Computed values

We ran B2GP-PLYP-D3(BJ)//ωB97X-D3(BJ) on gaseous Sn(O)Me2 (name: dimethyloxotin) (remark: not checked against measurements; the ion is at best metastable) and found that its adiabatic ionisation energy is 8.33 eV.
We ran ωB97M-V without VV10//ωB97X-D3(BJ) on gaseous FeBr (name: iron monobromide) (remark: not checked against measurements; a ground state's spin is unsure) and found that its mean electronic polarisability at zero frequency is 9.69 Å^3.
When the surface reaction H₂* + F* → HF* + H* on the Si-terminated tetragonal WSi₂(112) surface is calculated with r2SCAN+rVV10//rev-vdW-DF2 (remark: the same calculation in rev-vdW-DF2 missed its lab check), the activation barrier with respect to the separately adsorbed reactants is 1.73 eV.
When the Al vacancy on Al-terminated fluorite AuAl2(111) (ideal cut, lowest-energy termination) is calculated with PBEsol (remark: the same calculation in r2SCAN missed its lab check on pure metals' adatoms; this ideal face wouldn't be stable in equilibrium), the Em is 0.91 eV and the Q (E_f + Em) for the stoichiometric crystal at 300 °C is 1.34 eV.
We ran scalar-relativistic r2SCAN on an isolated pair of neutral S and Au atoms (lowest electronic state found, spin-unrestricted) and found that its excess of α over β electrons at an interatomic distance of 0.7 Å is 1, its excess of α over β electrons at an interatomic distance of 0.8 Å is 1, its excess of α over β electrons at an interatomic distance of 0.9 Å is 1, its excess of α over β electrons at an interatomic distance of 1 Å is 1, its excess of α over β electrons at an interatomic distance of 1.1 Å is 1 and its excess of α over β electrons at an interatomic distance of 1.2 Å is 1.
We ran r2SCAN on a free-standing 1.12 nm thick (111) film of RhAl (Pm-3m) (13 atomic layers, both faces Al-terminated) (remark: this method missed its lab check on elements' work functions) and found that its workfunction ϕ is 4.63 eV.
We ran PBEsol ΔSCF on r2SCAN+rVV10 geometries on an O atom (bonded to O, and to Ir of the surface; one of 2 alike) of intact adsorbed O2 on adsorbate-free Ir (111) facet (θ = 0.98 nm⁻²) and found that its O 1s XPS peak position on a Fermi-referenced binding-energy scale calibrated with one measured line is 531.03 eV.
We ran rev-vdW-DF2 on Si(CH3)3 adsorbed on Ru(0001) and found that its d(C_ads–Ru_surf), shortest is 2.52 angstrom, its d(Si_ads–Ru_surf), shortest is 2.44 angstrom and its length of the longest C-Si bond within the adsorbed species is 1.93 angstrom.
We ran r2SCAN on Sn on Ta's site in amorphous Ta50Si20N30 (mean over sites) (remark: not checked against measurements; a learned potential made the glass) and found that its substitution energy relative to bulk Sn and bulk Ta is 2.67 eV.
When the gas-phase reaction Si(OSiMe3)4 → Si(OSiMe3)3 + OSiMe3 is calculated with PBE0-D3(BJ) (remark: not checked against measurements), the enthalpy of bond dissociation at 298 K is 583.9 kJ/mol and the reaction entropy at a temperature of 298 K and a pressure of 1 bar is 194 J/(mol K).
We ran RPBE on cubic cobalt disilicide (CoSi₂) (Fm3̄m, #225) (fluorite structure, equibiaxial tensile strain in the (100) plane, relaxed along the plane normal) and found that its average in-plane true stress at 12% biaxial strain is 20.9 GPa.
We ran r2SCAN+rVV10 on a surface Ru atom (bonded to 6 Al and 4 Ru, and to Cl and Mo of the adsorbate; 0.3 Å above the adsorbate-free surface's top heavy atom) beside intact adsorbed MoO2Cl2 on pristine RuAl (110) facet (θ = 1.00 nm⁻²) (remark: partly dissociated, with a bond stretched by over 18%; at best metastable, as a reacted form is lower) and found that its shortest Ru–Al bond length is 2.56 angstrom, its longest Ru-Al bond distance is 2.81 angstrom, its minimum Ru–Ru bond length is 2.94 angstrom, its largest bond length d(Ru–Ru) is 3.19 angstrom, its Ru–Cl bond length to the adsorbate is 2.41 angstrom and its Ru–Mo bond length to the adsorbate is 2.73 angstrom.
We ran transition-state theory on rev-vdW-DF2//r2SCAN+rVV10 on the etch step (*O)2SiF2 + HBr(g) → (*O)SiBrF2 + *OH (HBr breaking the Si-O back bond) on hydroxylated α-quartz SiO₂(0001) (9.7 geminal silanols/nm²) (simulation cell of 1.44 nm²) (remark: r2SCAN+rVV10 missed its lab check on barriers) and found that its log base 10 of the number of barrier crossings per second per open site from the gas at 25 °C and 1 Torr is -21.5, its log base 10 of the number of barrier crossings per second per open site from the gas at 250 °C and 1 Torr is -11.6, its log base 10 of the number of barrier crossings per second per open site from the gas at 600 °C and 1 Torr is -6.2, its log₁₀ of the surface reaction rate constant k (s⁻¹) from the adsorbed state at 25 °C is -19.1, its log₁₀ of the surface reaction rate constant k (s⁻¹) from the adsorbed state at 250 °C is -5.9 and its log₁₀ of the surface reaction rate constant k (s⁻¹) from the adsorbed state at 600 °C is 1.1.
When an O atom (of a hydroxyl; neighbours Zn at 2.03 Å (which has 4 O), Zn at 2.05 Å (4 O), Zn at 2.17 Å (3 O); H at 0.966 Å; 0.97 Å from the defect) at an O vacancy holding two H (charge +2; as one H on metal and a hydroxyl; the missing O was bonded to 1 In, 2 Ga and 1 Zn; nearest metals Zn at 1.8 Å, In at 2.0 Å, Ga at 2.4 Å, Ga at 2.8 Å and Ga at 3.2 Å) in a-InGaZnO (In:Ga:Zn = 1:2:1) is calculated with r2SCAN (remark: not checked against measurements; a learned potential made the glass; includes a lasting rearrangement of the glass; without the cell's charged background, about 0.2 eV higher per unit of positive charge; with the core hole its sign may differ), the O 1s binding energy shift without final-state effects, relative to the O average in the defect-free film is 1.38 eV and the initial-state contribution to the O 1s binding energy shift, referenced to the same atom with no defect present is 2.10 eV.
When an In atom (with a share of the trapped electrons; neighbours O at 2.14, 2.20 and 2.23 Å; nearest metal Ga at 2.60 Å; 2.33 Å from the defect) at an O vacancy holding one H (charge -1; as H on metal; the missing O was bonded to 1 In, 1 Ga and 1 Zn; nearest metals Zn at 1.8 Å, In at 2.3 Å, Ga at 2.8 Å, Zn at 3.2 Å and Ga at 3.5 Å) in a-InGaZnO (In:Ga:Zn = 1:3:2) is calculated with r2SCAN (remark: a learned potential made the glass; metals trap two of the electrons, and in HSE06 such forms are almost never as stable as charge +1; includes a lasting rearrangement of the glass), the ns(defect) − ns(no defect) within the same atom's sphere is 0.18.
We ran r2SCAN+rVV10 on the etch step (*Si)2(*SiH)SiCl + HCl(g) → (*Si)(*SiH)SiCl2 + *SiH (HCl breaking the Si-Si back bond) on Si(100)-(2×1) passivated with one H per dimer atom (two per dimer) (surface area of 1.18 nm² per cell) (remark: not checked against measurements; other bonds change too) and found that its E(product) − E(separated reactants) is -0.14 eV.
We ran PBEsol on rescaled r2SCAN geometries on an unsupported Ø 0.79 nm nanowire with [100] axial orientation, made of cubic columbium (Nb) (Im3̄m, #229) (9 atoms/cell) (remark: functionals differ widely on its moments) and found that its N(EF) is 2.47 states/(eV atom).
We ran r2SCAN ΔSCF on r2SCAN+rVV10 geometries on a surface O atom (bonded to H and 2 Hf; 0.1 Å above the adsorbate-free surface's top heavy atom) beside reacted acetylacetone (enol) (split into C5H7O2 (on Hf) and H (on O)) on pristine monoclinic HfO₂(1̄11) (θ = 0.76 nm⁻²) (remark: its lab check passed, but had no case like this; other products may be lower) and found that its O 1s XPS peak position on a binding-energy scale zeroed at the adsorbate-free surface's vacuum level and calibrated with one measured line is 537.00 eV, its O 1s relative binding energy (substrate line set to zero) is 1.52 eV, its initial-state component of the O 1s binding energy shift with respect to the substrate line is 0.41 eV and its O 1s final-state shift vs. the substrate line is 1.11 eV.
We ran B2GP-PLYP-D3(BJ)//ωB97X-D3(BJ) on the gas-phase dissociative electron attachment e⁻ + Ru(Me-amd)(CO)2 → Ru(Me-amd)(CO)⁻ + CO (Me-amd: N,N'-dimethylacetamidinato) (remark: not checked against measurements) and found that its thermochemical threshold at 0 K is 1.33 eV.
When an In atom (neighbours O at 2.03, 2.04, 2.08 and 2.12 Å; nearest metal In at 3.22 Å; 2.35 Å from the defect) at an O vacancy (charge +2; the missing O was bonded to 4 In; nearest metals In at 2.4 Å, Ga at 2.4 Å, In at 2.6 Å, In at 2.7 Å and In at 2.7 Å) in amorphous In-Ga-Zn oxide (In:Ga:Zn = 3:1:1) is calculated with r2SCAN (remark: not checked against measurements; a learned potential made the glass; the structure isn't a minimum in HSE06; without the cell's charged background, about 0.2 eV higher per unit of positive charge; with the core hole its sign may differ), the In 1s binding energy shift without final-state effects, relative to the In average in the defect-free film is 0.85 eV and the initial-state contribution to the In 1s binding energy shift, referenced to the same atom with no defect present is 0.72 eV.
We ran RPBE//rev-vdW-DF2 on the reaction MoH(Cp)* → Mo(Cp)* + H* on Mo(111) and found that its Ea from the adsorbed reactant is 0.13 eV.
We ran r2SCAN on a Si dangling bond (backed by three Si, a centre of the Pb family) near the interface of Si(001)/SiO₂ interface, model 2 (1.1 Å into the Si from interface 1, total charge 0, reaction: Si• + H2 → Si-H + H) (remark: one path at one site in one model; the released atom ends up bonded, not free; the same calculation in HSE06 missed its lab check) and found that its energy of the reaction-path starting point relative to the neutral dangling bond and H₂ at infinite separation is 0.14 eV, its energy at the top of the minimum-energy path relative to the unreacted neutral dangling bond and isolated H₂ is 0.97 eV and its ΔE(∞), reactants and products each at infinite separation is 1.31 eV.
When an O atom (neighbours Zn at 2.00 Å (which has 4 O), In at 2.10 Å (5 O), In at 2.11 Å (6 O), Zn at 2.13 Å (4 O); 2.59 Å from the defect) at an O vacancy (charge 0; the missing O was bonded to 2 In and 2 Zn; nearest metals In at 1.4 Å, Zn at 2.2 Å, Zn at 2.6 Å, Zn at 2.6 Å and In at 2.7 Å) in amorphous In-Ga-Zn oxide (In:Ga:Zn = 5:1:6) (1 eV broadening, energy scale calibrated to ZnO's measured peak) is calculated with LAK with a full core hole on r2SCAN geometries (remark: such values missed their lab check; a learned potential made the glass), the X-ray absorption onset E_onset at the O K edge (0.25 Mb criterion) is 531.40 eV, the O K-edge absorption centroid position in the 528–548 eV window is 538.69 eV, the energy position of peak 1 of 3 in the O K-edge X-ray absorption near-edge structure is 534.1 eV, the hν at the 2nd of 3 O K-edge absorption maxima is 539.0 eV and the oxygen K-edge NEXAFS peak position (3rd peak out of 3) is 545.9 eV.
We ran r2SCAN+rVV10//rev-vdW-DF2 on the NH₃ adlayer on the Si-terminated Mo₅Si₃(110) surface (in-plane cell area 1.01 nm²) (remark: not checked against measurements; a forced packing, past saturation) and found that its mean adsorption energy per adsorbate at 6.0 per nm² (negative values mean binding) is -0.37 eV.
When gaseous Ti(NEt2)⁻ (triplet, anion of: (diethylamido)titanium) is calculated with ωB97X-D3(BJ), the Ti Hirshfeld charge is -0.54 e, the net charge on the diethylamido moiety from Hirshfeld population analysis is -0.45 e, the Hirshfeld atomic spin population of titanium is 1.96 and the diethylamido ligand spin population (Hirshfeld) is 0.04.
When an O atom (bonded to 3 Zn; 2.76 Å from the defect) at an O vacancy holding two H (charge 0; as two H on metals; the missing O was bonded to 1 Ga and 3 Zn; nearest metals Zn at 1.6 Å, Ga at 1.9 Å, Zn at 1.9 Å, Zn at 3.0 Å and Zn at 3.2 Å) in a-Ga-Zn-O (cation ratio Ga:Zn = 1:2) is calculated with LAK on r2SCAN geometries (remark: such values missed their lab check; a learned potential made the glass), the ¹⁷O quadrupole coupling constant (C_Q) is 4.35 MHz.
When SiH(NMe2)3 adsorbed on bare bixbyite Y2O3(111) (coverage 0.52 per nm², reacted: split into SiC6H18N3 (on O and Y) and H (on Y), 1 Si-H bond opened) is calculated with r2SCAN+rVV10 (remark: not checked against measurements; other products may be lower), the reactive chemisorption energy, gas-phase reference (negative = exothermic) is -2.56 eV.
When the dissociation of adsorbed CuCl into adsorbed Cu and Cl on Cu(111) is calculated with harmonic transition-state theory on rev-vdW-DF2 (remark: this method missed its lab check on barriers; it probably has a faster way to split), the base-10 logarithm of the forward reaction rate constant in s⁻¹ at 200 °C is 10.5, the base-10 logarithm of the forward reaction rate constant in s⁻¹ at 300 °C is 10.9, the base-10 logarithm of the forward reaction rate constant in s⁻¹ at 400 °C is 11.1, the log10(k_rev/s⁻¹) at 300 °C, per site at unit coverages is 11.4 and the log10 of the probability of reaction per surface impingement from the gas at 300 °C is 0.0.
We ran binary-encounter-Bethe (BEB) theory on Hartree-Fock orbitals with an ωB97M-V threshold on gaseous GaOI (name: iodooxogallium) (remark: not checked against measurements) and found that its Maxwellian electron-impact ionization rate coefficient at Te = 2 eV is 3.1e-16 m³/s, its Maxwellian electron-impact ionization rate coefficient at Te = 3 eV is 2.5e-15 m³/s, its Maxwellian electron-impact ionization rate coefficient at Te = 5 eV is 1.5e-14 m³/s and its Maxwellian electron-impact ionization rate coefficient at Te = 10 eV is 7e-14 m³/s.
When the reaction Al-O + H2O → Al-OH + H-O of one molecule with one Al-O bond in non-crystalline Zr₂Al₂O₇ (one scissile bond (1.81 Å, chosen for a low TS), attacked Al center bound to 5 O, leaving-group O to 1 Al and 2 Zr at 101° and 125° to the scissile bond) is calculated with PBE0-D3(BJ) on r2SCAN+rVV10 geometries (remark: a learned potential made the glass; the attacked bond doesn't fully break), the computed transition-state band gap at Γ is 5.96 eV and the computed supercell band gap at Γ in the product state is 5.86 eV.
We ran r2SCAN-D4//rev-vdW-DF2 on solid C6H18Ge2S (SMILES [CH3][Ge]([CH3])([CH3])[S][Ge]([CH3])([CH3])[CH3]) (molecular crystal, space group C2/c, 2 formula units per primitive cell, hypothetical packing copied from the Si analogue) (remark: the same calculation in rev-vdW-DF2 missed its lab check on differences between like compounds; melting and decomposition are ignored) and found that its log₁₀(P_sat/Pa) at -25 °C is 1.6, its log₁₀(P_sat/Pa) at 25 °C is 4.0, its log₁₀(P_sat/Pa) at 75 °C is 5.7 and its T_sub at a vapor pressure of 1 Torr is 258 K.
When butanal adsorbed on TiN(111), with a full layer of NH in the places of the next N (adsorbed as the whole molecule, 1.08 per square nanometre) is calculated with r2SCAN+rVV10 (remark: an idealized termination), the q_ads (Bader, net) is -0.03 e and the change in surface work function due to the adsorbate is -0.10 eV.